reaction ZnCl(NiPr2)(g) + e⁻ → ZnCl⁻(g) + NiPr2(g); r2SCAN-D4//ωB97X-D3(BJ) (remark: not checked against measurements); thermochemical threshold at 0 K 0.79 eV
gas-phase dissociative electron attachment e⁻ + In(vinyl) → In + C2H3⁻; PBE0-D3(BJ)//ωB97X-D3(BJ) (remark: not checked against measurements); thermochemical threshold at 0 K 1.97 eV
dissociation of an isolated InHBr molecule into InH and Br⁻ upon capture of a free electron; PBE0-D3(BJ)//ωB97X-D3(BJ) (remark: not checked against measurements); thermochemical threshold at 0 K -0.96 eV
dipolar dissociation (DD) channel e⁻ + HfF4(CO) → F⁻ + [HfF3(CO)]⁺ + e⁻ (gas phase); B2GP-PLYP-D3(BJ)//ωB97X-D3(BJ) (remark: not checked against measurements); thermochemical threshold at 0 K 10.42 eV
dissociation of an isolated BH2Br molecule into BHBr and H⁻ upon capture of a free electron; CCSD(T)//ωB97X-D3(BJ) (remark: not checked against measurements); thermochemical threshold at 0 K 3.70 eV
gas-phase dissociative ionization e⁻ + IrCp(CO)(NH3) → Ir(CO)(NH3)⁺ + Cp + 2 e⁻; PBE0-D3(BJ)//ωB97X-D3(BJ) (remark: not checked against measurements); thermochemical threshold at 0 K 10.40 eV
the gas-phase ion-pair formation e⁻ + Ta(NtBu)Br3 → Ta(NtBu)Br2⁺ + Br⁻ + e⁻; PBE0-D3(BJ)//ωB97X-D3(BJ) (remark: not checked against measurements); thermochemical threshold at 0 K 8.49 eV
gas-phase dissociative ionization e⁻ + Co(MeCp) → Co + MeCp⁺ + 2 e⁻; B2GP-PLYP-D3(BJ)//ωB97X-D3(BJ) (remark: not checked against measurements; a ground state's spin is unsure); thermochemical threshold at 0 K 10.72 eV
gas-phase dissociative electron attachment e⁻ + Sn(OH)(OiPr) → Sn(OH) + OiPr⁻; CCSD(T)//ωB97X-D3(BJ) (remark: not checked against measurements); thermochemical threshold at 0 K 1.89 eV
gas-phase reaction e + SiH2(OH) → SiH(OH) + H⁺ + 2e; PBE0-D3(BJ)//ωB97X-D3(BJ) (remark: not checked against measurements); thermochemical threshold at 0 K 16.08 eV
the gas-phase dissociative ionization e⁻ + PMe2(iPr) → PMe(iPr) + CH3⁺ + 2 e⁻; ωB97M-V//ωB97X-D3(BJ) (remark: not checked against measurements); thermochemical threshold at 0 K 12.92 eV
gas-phase ion-pair formation e⁻ + GeH2(thf) → GeH2⁻ + THF⁺ + e⁻, thf: tetrahydrofuran; PBE0-D3(BJ)//ωB97X-D3(BJ) (remark: not checked against measurements); thermochemical threshold at 0 K 8.67 eV
dissociation of an isolated IrO2Br2 molecule into IrOBr2 and O⁻ upon capture of a free electron; PBE0-D3(BJ)//ωB97X-D3(BJ) (remark: not checked against measurements); thermochemical threshold at 0 K 1.83 eV
dipolar dissociation (DD) channel e⁻ + TiF4(CO) → F⁻ + [TiF3(CO)]⁺ + e⁻ (gas phase); PBE0-D3(BJ)//ωB97X-D3(BJ) (remark: not checked against measurements); thermochemical threshold at 0 K 10.35 eV
gas-phase dissociative ionization e⁻ + CrO2H(OiPr) → CrO2(OiPr)⁺ (rearranged) + H + 2 e⁻; B2GP-PLYP-D3(BJ)//ωB97X-D3(BJ) (remark: not checked against measurements); thermochemical threshold at 0 K 10.34 eV
the gas-phase dissociative ionization e⁻ + MoCl2I → MoCl2 + I⁺ + 2 e⁻; CCSD(T)//ωB97X-D3(BJ) (remark: not checked against measurements; includes a large, rough spin-orbit shift); thermochemical threshold at 0 K 12.86 eV
(CF3)2COH⁻ formation by electron attachment to gas-phase (CF3)2CHOH with loss of a neutral hydrogen atom, parent molecule: hexafluoroisopropanol; B2GP-PLYP-D3(BJ)//ωB97X-D3(BJ) (remark: not checked against measurements); thermochemical threshold at 0 K 1.95 eV
the gas-phase dissociative electron attachment e⁻ + S2Cl2 → SCl⁻ + SCl, parent molecule: disulfur dichloride; CCSD(T)//ωB97X-D3(BJ) (remark: not checked against measurements); thermochemical threshold at 0 K 0.10 eV
the gas-phase dissociative electron attachment e⁻ + SnOF → SnF⁻ + O; CCSD(T)//ωB97X-D3(BJ) (remark: not checked against measurements); thermochemical threshold at 0 K 2.29 eV
gas-phase dissociative ionization e⁻ + RuEt(CO)2 → RuEt(CO) + CO⁺ + 2 e⁻; ωB97M-V//ωB97X-D3(BJ) (remark: not checked against measurements); thermochemical threshold at 0 K 15.95 eV
gas-phase dissociative ionization e⁻ + GeCl2(NEtMe) → GeCl(NEtMe)⁺ + Cl + 2 e⁻; PBE0-D3(BJ)//ωB97X-D3(BJ) (remark: not checked against measurements); thermochemical threshold at 0 K 10.26 eV
gas-phase DI channel e⁻ + SiFCl2Br → 2e⁻ + SiFCl2⁺ + Br; B2GP-PLYP-D3(BJ)//ωB97X-D3(BJ) (remark: not checked against measurements); thermochemical threshold at 0 K 12.11 eV
the gas-phase dissociative electron attachment e⁻ + GaMe2(CF3) → GaMe2 + CF3⁻; PBE0-D3(BJ)//ωB97X-D3(BJ) (remark: not checked against measurements); thermochemical threshold at 0 K 1.62 eV
the gas-phase dissociative electron attachment e⁻ + Ru(Me-amd)(CO) → Ru(Me-amd)⁻ + CO, Me-amd: N,N'-dimethylacetamidinato; ωB97M-V//ωB97X-D3(BJ) (remark: not checked against measurements; far from the other functionals); thermochemical threshold at 0 K 1.90 eV
the gas-phase ion-pair formation e⁻ + MoOCl(OMe) → MoOCl⁻ + OCH3⁺ (rearranged) + e⁻; ωB97M-V//ωB97X-D3(BJ) (remark: not checked against measurements; a ground state's spin is unsure); thermochemical threshold at 0 K 9.71 eV
polar dissociation of an isolated CrO2H2 molecule by electron impact to isomerized Cr(O)H2⁺ and O⁻; CCSD(T)//ωB97X-D3(BJ) (remark: not checked against measurements; some of this molecule's thresholds have a large triples correction; spin-contaminated); thermochemical threshold at 0 K 12.18 eV
gas-phase reaction e + CoHCl → CoCl + H⁺ + 2e; PBE0-D3(BJ)//ωB97X-D3(BJ) (remark: not checked against measurements); thermochemical threshold at 0 K 16.29 eV
the gas-phase ion-pair formation e⁻ + MoCpH → MoCp⁺ + H⁻ + e⁻; ωB97M-V//ωB97X-D3(BJ) (remark: not checked against measurements; a ground state's spin is unsure); thermochemical threshold at 0 K 8.10 eV
gas-phase reaction e + CF3CHFCHF2 → CHF2CFCF3 + H⁺ + 2e, parent molecule: 1,1,1,2,3,3-hexafluoropropane; r2SCAN-D4//ωB97X-D3(BJ); thermochemical threshold at 0 K 17.66 eV
dipolar dissociation (DD) channel e⁻ + TaF3Cl2 → F⁻ + [TaF2Cl2]⁺ + e⁻ (gas phase); r2SCAN-D4//ωB97X-D3(BJ) (remark: not checked against measurements); thermochemical threshold at 0 K 9.82 eV
gas-phase ion-pair formation e⁻ + MnMe(CO)2 → Mn(CO)2⁺ + CH3⁻ + e⁻; ωB97M-V//ωB97X-D3(BJ) (remark: not checked against measurements); thermochemical threshold at 0 K 8.55 eV
gas-phase ion-pair formation e⁻ + Pt(CO)2(CNMe) → Pt(CO)2⁺ + CNMe⁻ (as loosely held pieces) + e⁻, CNMe: methyl isocyanide; PBE0-D3(BJ)//ωB97X-D3(BJ) (remark: not checked against measurements); thermochemical threshold at 0 K 10.64 eV